r2SCAN+rVV10 run on (2×1)-reconstructed Si0.5Ge0.5(100) surface with each dimer atom terminated by one hydrogen atom, etch step (*Si)GeH3 + *Si-H → *Si + *Si + GeH4(g) (GeH4 leaving, with a neighbour's H; once the site has reacted with 2 H2), at the Ge atom initially coordinated to three H at 1.53, 1.53 and 1.54 Å and one Si at 2.39 Å, breaking the 2.39 Å bond, 1.22 nm² supercell (remark: its k-points omit Γ, so the gap may be too wide; one random arrangement of the alloy) finished: highest occupied level of the slab (before the step, relative to vacuum) = -5.09 eV, lowest unoccupied level of the slab (before the step, relative to vacuum) = -3.30 eV
r2SCAN ΔSCF on r2SCAN+rVV10 geometries run on α-cristobalite SiO2(101) with 4.9 single silanols per nm², C atom (bonded to 3 H and Al; C-Al 1.96 Å) of intact adsorbed AlMe3, coverage 0.61 per nm² (remark: not checked against measurements) finished: core-level C 1s binding-energy shift (relative to C bonded to 3 H and Al in gaseous AlMe3) = -1.05 eV, initial-state part of the C 1s shift (relative to C bonded to 3 H and Al in gaseous AlMe3) = -0.50 eV, final-state (screening) part of the C 1s shift (relative to C bonded to 3 H and Al in gaseous AlMe3) = -0.55 eV
DD-PBE0 on HSE06 geometries run on gallium(III) nitride, sodium replacing gallium (Na(Ga)), charge +1, spin 3/2, about C3v symmetry, nucleus: Ga with 4 N at 1.94 to 1.95 Å, 3.45 Å from the atom with the most spin, mean of 3 alike (remark: the isotropic part lacks core polarization) finished: isotropic ⁶⁹Ga hyperfine coupling a = -3.82 MHz, axial ⁶⁹Ga hyperfine coupling b (A∥ = a + 2b) = 0.21 MHz
optB88-vdW//r2SCAN+rVV10 run on bare W(110) slab, reaction HfCp(NMe2)3 → Hf(C5H5)(NMe2)2* + NMe2* (HfCp(NMe2)3 = (cyclopentadienyl)tris(dimethylamido)hafnium) at a full inhibitor layer of butyl(dimethylamino)dimethylsilane (bound by SiMe2(nBu)(NMe2) → SiC8H20N* + ½ H2; 2.0 per nm²), 1.48 nm² surface unit cell (remark: not checked against measurements; from a constrained structure, not a true saddle) finished: transition-state energy (relative to the separated reactants) = 3.49 eV, activation barrier (from the adsorbed state) = 4.72 eV, shift of the transition-state energy by the inhibitor (inhibited less uninhibited surface, each at its best site) = 5.73 eV
r2SCAN run on amorphous indium-gallium oxide (1:1 In:Ga), In atom (bonded to 5 O; 2.76 Å from the defect) at interstitial H (charge -1; as a hydroxyl; nearest metals Ga at 2.3 Å, In at 2.5 Å, In at 2.8 Å, In at 3.1 Å and In at 3.4 Å) (remark: not checked against measurements; a learned potential made the glass; metals trap two of the electrons, and in HSE06 such forms are almost never as stable as charge +1; includes a lasting rearrangement of the glass; without the cell's charged background, about 0.2 eV higher per unit of positive charge; with the core hole its sign may differ) finished: initial-state In 1s binding-energy shift (relative to its element's mean in the defect-free film) = 0.46 eV, initial-state In 1s binding-energy shift (relative to the same atom without the defect) = 0.20 eV
RPBE//rev-vdW-DF2 run on CH3CH2CH2CH adsorbed on Si-terminated ZrSi2(021) (axes c < a < b) (remark: the same calculation in rev-vdW-DF2 missed its lab check) finished: formation energy (against CH4(g) and H2(g)) = 3.51 eV
PBE0-D3(BJ) run on gaseous SiF3(dmae), dmae: 2-dimethylaminoethoxo finished: Si-F distance (centre to ligand) = 1.601 Å, Si-O distance (centre to ligand) = 1.640 Å, Si-N distance (centre to ligand) = 2.206 Å, intrinsic atomic orbital charge on the central Si = 1.95 e, Bader charge on the central Si = 3.30 e
ωB97M-V//PBE0-D3(BJ) run on gaseous In(nacnac), nacnac: N,N'-dimethyl-2,4-pentanediiminato finished: ground-state spin multiplicity = 1
r2SCAN-D4/SMD//B3LYP-D4 run on the aqueous cleavage of the B-F bond of [B(OH)3-F]⁻ by water (helped by HF), 3 further explicit waters, etchant at 1 mol/L, an alternative to the lowest path found, dissociative path (remark: this method missed its lab check) finished: Gibbs energy barrier at 25 °C (largest rise from the reactants or any minimum reached first) = 32.3 kJ/mol
harmonic transition-state theory on r2SCAN+rVV10//rev-vdW-DF2 run on Al(C2H5)3Cl* + RhCl2* → Al(C2H5)2Cl* + Rh(C2H5)Cl2* step on the (110) surface of RhAl with mixed Al/Rh termination (remark: the same calculation in rev-vdW-DF2 missed its lab check on barriers; the saddle is only one stage's, and another may be higher; DFT didn't follow the whole path) finished: log10 of the forward rate constant in s⁻¹ (200 °C, per site at unit coverages) = 5.1, log10 of the forward rate constant in s⁻¹ (300 °C, per site at unit coverages) = 6.6, log10 of the forward rate constant in s⁻¹ (400 °C, per site at unit coverages) = 7.6, log10 of the backward rate constant in s⁻¹ (300 °C, per site at unit coverages) = 0.4
RPBE//rev-vdW-DF2 run on the reaction SiBr3Cl* → SiBr2Cl* + Br* on Si-terminated NbSi2(10-12) (remark: not checked against measurements) finished: reaction energy (each species adsorbed separately) = -0.94 eV
a collision-limit estimate on r2SCAN-D4//PBE0-D3(BJ) run on gas-phase reaction Ni(CO)2 → Ni(CO) + CO (remark: not checked against measurements) finished: log10 of an upper bound on the high-pressure rate constant in s⁻¹ (200 °C) = -7.7, log10 of an upper bound on the high-pressure rate constant in s⁻¹ (300 °C) = -3.4, log10 of an upper bound on the high-pressure rate constant in s⁻¹ (400 °C) = -0.5
r2SCAN molecular dynamics run on H-terminated Si(100)-(2×1) (one H per dimer atom), one impact of a neutral 50 eV Ar atom, incident along the normal, on a line that passes 1.92 Å from Si 1.2 Å below the top and 0.14 Å from Si 2.5 Å below the top, slab at 0 K, depths below the host's highest atom, negative above it (remark: one trajectory, not a mean) finished: kinetic energy of the slab (at 0.8 fs) = 0.00 eV, kinetic energy of the slab (at 5 fs) = 0.00 eV, kinetic energy of the slab (at 9.2 fs) = 0.00 eV, kinetic energy of the slab (at 13.4 fs) = 0.01 eV, kinetic energy of the slab (at 17.7 fs) = 0.03 eV, kinetic energy of the slab (at 22.1 fs) = 0.31 eV
r2SCAN + T-matrix and Boltzmann transport run on cubic BAs [F-43m], vacancy on As's site, charge +1, no free-carrier scattering, 1e20 defects/cm³ (remark: this method missed its lab check on dopants that give free carriers; a lower structure may have been missed; this charge state may not be the stable one) finished: lattice thermal conductivity at 300 K (free paths limited by boundaries to 20 nm) = 15.4 W/(m K), lattice thermal conductivity at 300 K (free paths limited by boundaries to 100 nm) = 31.9 W/(m K), lattice thermal conductivity at 300 K (free paths limited by boundaries to 1000 nm) = 51.5 W/(m K)
LAK on r2SCAN geometries run on amorphous InGaZnO4, O atom (bonded to 1 In, 1 Ga and 1 Zn; to 1 In, 2 Ga and 1 Zn without the defect; 2.74 Å from the defect) at an O vacancy (charge +2; the missing O was bonded to 2 Ga and 1 Zn; nearest metals Zn at 1.9 Å, Ga at 2.1 Å, Ga at 2.7 Å, In at 3.6 Å and Ga at 3.8 Å) (remark: such values missed their lab check; a learned potential made the glass; includes a lasting rearrangement of the glass) finished: quadrupole coupling C_Q of ¹⁷O = -3.16 MHz
r2SCAN ΔSCF run on amorphous In-Zn oxide (In:Zn = 1:1), O atom (of those within 4 Å) whose 1s level changes most at interstitial H (charge -1) (remark: not checked against measurements; a learned potential made the glass; some sites may ionize in a larger cell; some sites include a lasting rearrangement of the glass; most sites probably have a lower form) finished: scatter (1σ) of the core-level O 1s binding-energy shift (over 16 sites) = 0.33 eV